Computed values

Calculations on indium gallium aluminum nitride (InGaAl₂N₄) in P4̄2m, #111 with HSE06 hybrid DFT yield a calculated width of the largest electronic gap close to EF of 3.118 eV and a calculated ε(lowest unoccupied) − ε(highest occupied) of 3.118 eV.

Calculations on hafnium tantalum silicide (HfTaSi) in Amm2, #38 with WC yield a formation energy of -0.37 eV/atom.